Simulation summary

According to PET-OMat-S (machine-learned potential), Hg4P6N12S in I-43m has a formation energy of -0.19 eV per atom. According to MACE-MPA-0 (machine-learned potential), In4 Lu1 Pt2 Y1 in Amm2 has a formation energy of -0.72 eV per atom. At the DFT-LDA level, ordered Sn0.5Ge0.5S0.5Se1.5 in P3m1 (remark: doubtful: it includes the strain energy of another functional's geometry) shows a formation energy of -0.25 eV per atom. According to PET-OMat-S (machine-learned potential), Al1 Ir1 Sr1 Ti1 in F-43m has a formation energy of -0.07 eV per atom. According to LAK, In3 Ir4 Ti1 in I4/mmm (remark: doubtful: it includes the strain energy of another functional's geometry) has a formation energy of -0.43 eV per atom. At the r2SCAN meta-GGA level, Pb1 S4 Sn2 Zn1 in P4mm shows a formation energy of -0.46 eV per atom. According to HSE06 hybrid DFT, ordered In2.5Al0.5N2As in P3m1 (remark: doubtful: it includes the strain energy of another functional's geometry) has a formation energy of -0.02 eV per atom. According to MACE-MPA-0 (machine-learned potential), Co3 Fe5 in I4/mmm has a formation energy of -0.05 eV per atom. According to RPA@r2SCAN, Nb1 Ni1 Si1 in Imm2 has a formation energy of -0.62 eV per atom. At the vdW-DF3-opt2 level, Al5 Rh1 Zr1 in P4/mmm shows a formation energy of -0.62 eV per atom. According to DFT (PBEsol), Cu1 O7 Sc1 V2 in C2 (remark: doubtful: it relaxed to a cell whose proportions differ from the given one's by over 8%) has a formation energy of -2.42 eV per atom. At the PET-MAD-S 1.6+D3(BJ) (machine-learned potential) level, CF4 phase II shows a formation energy of -2.05 eV per atom. At the DFT (PBEsol) level, Fr2HfH6 in P-3m1 shows a formation energy of -0.07 eV per atom. At the DFT (PBEsol) level, ordered CuInS1.5Te0.5 in C2 shows a formation energy of -0.43 eV per atom. According to DFT-LDA, Be1 Na2 P2 Pb1 in P3m1 has a formation energy of -0.30 eV per atom. According to BEEF-vdW, TaPt8 in I4/mmm has a formation energy of -0.40 eV per atom. At the DFT (PBEsol) level, BaCdS2O8 in R-3 shows a formation energy of -1.92 eV per atom. At the rVV10 level, C24H14N2O2Te2 in P2_1/c shows a formation energy of -0.05 eV per atom. When HgS (phase not stated) is measured, the formation enthalpy is -58.2 kJ/mol, or -0.302 eV/atom (298 K). At the r2SCAN meta-GGA level, B1 HgS shows a formation energy of -0.04 eV per atom. At the r2SCAN+SOC level, Ge1 Pt2 Si2 in P6_3/mmc shows a formation energy of -0.50 eV per atom. According to PBEsol+SOC, Hf5 Se4 in I4/m (remark: doubtful: it includes the strain energy of another functional's geometry) has a formation energy of -1.02 eV per atom. According to r2SCAN meta-GGA, Ag1 Sn1 in P4mm has a formation energy of 0.15 eV per atom. At the HSE06+D3(BJ) level, Mo1 Re1 Se8 V1 W1 in Pmm2 shows a formation energy of -0.60 eV per atom. According to LAK, O6 Pb2 Sn1 Ti1 in Pmm2 (remark: doubtful: it includes the strain energy of another functional's geometry) has a formation energy of -2.16 eV per atom.